{"compound": "LaZnB5O10 (lanthanum zinc pentaborate)", "space_group": "#14", "method": "DFT-HSE06", "calculated Eg [eV]": 7.18}
{"compound": "Na4Tl3CoO8", "space_group": "#166", "method": "DFT-HSE06", "calculated Eg [eV]": 2.25}
{"compound": "CrTa3Se6", "space_group": "#182", "method": "DFT-HSE06", "calculated Eg [eV]": 0.00}
{"compound": "CmB4O8", "space_group": "#15", "method": "DFT-HSE06", "calculated Eg [eV]": 0.00}
{"compound": "KPO2NH", "space_group": "R-3", "method": "DFT-HSE06", "calculated Eg [eV]": 7.14}
{"compound": "Rb4Ce3DyS8", "space_group": "#166", "method": "DFT-HSE06", "remark": "4f levels left out", "calculated Eg [eV]": 2.93}
{"compound": "Fr2U3S6", "space_group": "C2/m", "method": "DFT-HSE06", "calculated Eg [eV]": 0.39}
{"compound": "NaSrInCl6", "space_group": "#163", "method": "DFT-HSE06", "calculated Eg [eV]": 4.95}